Computed values

HSE06 run on InGa2AlAs4 (space group C2/m) (remark: doubtful) finished: density of states within about 0.4 eV of the Fermi level = 0.295 states/eV per atom
r²SCAN run on W2Mo2P5As3 (space group Cm) finished: density of states within about 0.4 eV of the Fermi level = 0.193 states/eV per atom
GGA-PBEsol run on Y2TeSe (space group P6_3/mmc), neutral Y self-interstitial, 32-atom cell finished: density of states within about 0.4 eV of the Fermi level = 0.497 states/eV per atom
GGA-PBEsol run on Mg3Pt12Ag (space group P4/mmm), neutral Pt vacancy defect (site 1 of 5), 32-atom cell finished: density of states within about 0.4 eV of the Fermi level = 0.779 states/eV per atom
HSEsol run on Y4Co2NiGa (space group Pmm2) finished: density of states within about 0.4 eV of the Fermi level = 0.584 states/eV per atom
HSE06 run on ZrRh6Ge4 (space group P-6m2), neutral Ge vacancy defect (9-fold site), 33-atom cell finished: density of states within about 0.4 eV of the Fermi level = 0.368 states/eV per atom
GGA-PBEsol run on VMoN2 (space group P-6m2) finished: density of states within about 0.4 eV of the Fermi level = 0.443 states/eV per atom
r²SCAN run on Sc2Ni3Zn (space group P63/mmc), Mg substituting for Sc, 1 in 12 finished: density of states within about 0.4 eV of the Fermi level = 0.580 states/eV per atom